Simulation summary

With AM05, we obtain for TaV2Ni6Zn3 (space group Cmmm) (remark: doubtful: it includes the strain energy of another functional's geometry) a ΔE_mix vs. P4/mmm VNi2Zn and P4/mmm TaNi2Zn of -7.870 meV atom⁻¹.